* AcCdSbO (P4/nmm, tetragonal): DFT (r2SCAN) valence-band separation E<sub>v1</sub> − E<sub>v2</sub> 0.00 eV
* NaInI<sub>4</sub> (P2<sub>1</sub>/c, monoclinic): r²SCAN+rVV10 valence-band separation E<sub>v1</sub> − E<sub>v2</sub> 0.00 eV